Computed values

With ωB97X-D3(BJ), we obtain for gaseous IrO2Br⁻ (doublet, anion of: bromodioxoiridium) a zero-point vibrational energy (ZPVE) of 0.168 eV.

Calculations on gaseous La(OH)3⁺ (doublet, cation of: trihydroxolanthanum) with ωB97X-D3(BJ) yield a zero-point vibrational energy (ZPVE) of 0.987 eV and a highest harmonic frequency ω$_{max}$ of 3931 cm-1.

With ωB97X-D3(BJ), we obtain for gaseous ZrCl3(NCO)⁻ (doublet, anion of: trichloro(isocyanato)zirconium) a zero-point vibrational energy (ZPVE) of 0.436 eV, a lowest harmonic wavenumber ν̃_min of 36 cm-1 and a highest harmonic frequency ω$_{max}$ of 2315 cm-1.

With ωB97X-D3(BJ), we obtain for gaseous GeMe3(SiCl3)⁻ (doublet, anion of: trimethyl(trichlorosilyl)germane) a zero-point vibrational energy (ZPVE) of 3.124 eV.

Calculations on gaseous MoO2Cl2(SMe2)⁺ (doublet, rearranged, cation of: dichloro(dimethyl sulfide)dioxomolybdenum) with ωB97X-D3(BJ) yield a zero-point vibrational energy (ZPVE) of 2.406 eV.

Calculations on gaseous MoCp2Me2⁻ (doublet, anion of: bis(cyclopentadienyl)dimethylmolybdenum) with ωB97X-D3(BJ) yield a zero-point vibrational energy (ZPVE) of 6.502 eV.

Calculations on gaseous Ti(OMe)4⁻ (doublet, anion of: tetramethoxotitanium) with ωB97X-D3(BJ) yield a zero-point vibrational energy (ZPVE) of 4.444 eV.

Calculations on gaseous V(OMe)2 (name: dimethoxovanadium) with ωB97X-D3(BJ) yield a zero-point vibrational energy (ZPVE) of 2.267 eV.

Calculations on gaseous BMe2(OiPr) (name: isopropoxydimethylborane) with ωB97X-D3(BJ) yield a zero-point vibrational energy (ZPVE) of 4.837 eV.

Calculations on gaseous GaCl(NEt2)⁺ (singlet, cation of: chloro(diethylamido)gallium) with ωB97X-D3(BJ) (remark: the ion is at best metastable) yield a zero-point vibrational energy (ZPVE) of 3.826 eV.

Calculations on gaseous Ni(CO)3(N2)⁻ (doublet, in loosely held pieces, anion of: tricarbonyl(dinitrogen)nickel) with ωB97X-D3(BJ) yield a zero-point vibrational energy (ZPVE) of 0.802 eV.

Calculations on gaseous GaMeBr⁺ (singlet, cation of: bromo(methyl)gallium) with ωB97X-D3(BJ) yield a zero-point vibrational energy (ZPVE) of 1.017 eV, a lowest harmonic wavenumber ν̃_min of 115 cm-1 and a highest harmonic frequency ω$_{max}$ of 3181 cm-1.

With ωB97X-D3(BJ), we obtain for gaseous InMe2(vinyl)⁺ (doublet, cation of: dimethyl(vinyl)indium) a zero-point vibrational energy (ZPVE) of 3.031 eV.

Calculations on gaseous In(OAc)2⁻ (singlet, anion of: bis(acetato)indium) with ωB97X-D3(BJ) yield a zero-point vibrational energy (ZPVE) of 2.742 eV.

With ωB97X-D3(BJ), we obtain for gaseous AsBr (name: arsenic monobromide) a zero-point vibrational energy (ZPVE) of 0.020 eV and a harm. freq. of 329 cm-1.

With ωB97X-D3(BJ), we obtain for gaseous FeO(OH)2⁻ (sextet, anion of: dihydroxooxoiron) a zero-point vibrational energy (ZPVE) of 0.763 eV, a lowest harmonic wavenumber ν̃_min of 146 cm-1 and a highest harmonic frequency ω$_{max}$ of 3904 cm-1.

Calculations on gaseous AlMe2(OCH2CF3) (name: dimethyl(2,2,2-trifluoroethoxo)aluminium) with ωB97X-D3(BJ) yield a zero-point vibrational energy (ZPVE) of 3.261 eV.

With ωB97X-D3(BJ), we obtain for gaseous Y(SH)2⁻ (singlet, anion of: bis(sulfanyl)yttrium) a zero-point vibrational energy (ZPVE) of 0.445 eV, a lowest harmonic wavenumber ν̃_min of 53 cm-1 and a highest harmonic frequency ω$_{max}$ of 2605 cm-1.

With ωB97X-D3(BJ), we obtain for gaseous SnCl2(OH2)⁻ (doublet, in loosely held pieces, anion of: aquadichlorotin) a zero-point vibrational energy (ZPVE) of 0.705 eV, a lowest harmonic wavenumber ν̃_min of 13 cm-1 and a highest harmonic frequency ω$_{max}$ of 3821 cm-1.

With ωB97X-D3(BJ), we obtain for gaseous CClBrI⁻ (singlet, anion of: bromochloroiodomethyl radical) a zero-point vibrational energy (ZPVE) of 0.129 eV.

Calculations on gaseous SO2Br2⁺ (doublet, cation of: dibromodioxosulfur) with ωB97X-D3(BJ) yield a zero-point vibrational energy (ZPVE) of 0.306 eV, a lowest harmonic wavenumber ν̃_min of 166 cm-1 and a highest harmonic frequency ω$_{max}$ of 1553 cm-1.

With ωB97X-D3(BJ), we obtain for gaseous CoI(CO) (name: carbonyliodocobalt) a zero-point vibrational energy (ZPVE) of 0.229 eV, a lowest harmonic wavenumber ν̃_min of 40 cm-1 and a highest harmonic frequency ω$_{max}$ of 2202 cm-1.

Calculations on gaseous IrBr⁺ (quartet, cation of: iridium monobromide) with ωB97X-D3(BJ) yield a zero-point vibrational energy (ZPVE) of 0.021 eV and a harm. freq. of 333 cm-1.

Calculations on gaseous InCl(NMe2)2⁺ (doublet, cation of: chlorobis(dimethylamido)indium) with ωB97X-D3(BJ) yield a zero-point vibrational energy (ZPVE) of 4.466 eV.

Calculations on gaseous ReI⁻ (sextet, anion of: rhenium monoiodide) with ωB97X-D3(BJ) yield a zero-point vibrational energy (ZPVE) of 0.008 eV and a harm. freq. of 128 cm-1.

With ωB97X-D3(BJ), we obtain for gaseous IrF(NH2)⁻ (triplet, anion of: amidofluoroiridium) a zero-point vibrational energy (ZPVE) of 0.692 eV, a lowest harmonic wavenumber ν̃_min of 131 cm-1 and a highest harmonic frequency ω$_{max}$ of 3586 cm-1.

With ωB97X-D3(BJ), we obtain for gaseous InMe(OEt)⁺ (singlet, cation of: ethoxo(methyl)indium) a zero-point vibrational energy (ZPVE) of 2.898 eV.

Calculations on gaseous Ru(CO)2(NH3)⁺ (doublet, cation of: amminedicarbonylruthenium) with ωB97X-D3(BJ) yield a zero-point vibrational energy (ZPVE) of 1.537 eV.

With ωB97X-D3(BJ), we obtain for gaseous HfBr3⁻ (singlet, anion of: hafnium tribromide) a zero-point vibrational energy (ZPVE) of 0.048 eV.

Calculations on gaseous TeOBr⁺ (singlet, cation of: bromooxotellurium) with ωB97X-D3(BJ) yield a zero-point vibrational energy (ZPVE) of 0.094 eV.

With ωB97X-D3(BJ), we obtain for gaseous Si(vinyl)Cl2⁺ (singlet, cation of: dichloro(vinyl)silicon) a zero-point vibrational energy (ZPVE) of 1.291 eV, a lowest harmonic wavenumber ν̃_min of 99 cm-1 and a highest harmonic frequency ω$_{max}$ of 3259 cm-1.

With ωB97X-D3(BJ), we obtain for gaseous SnMe3(CH2Ph) (name: (benzyl)trimethyltin) a zero-point vibrational energy (ZPVE) of 6.204 eV.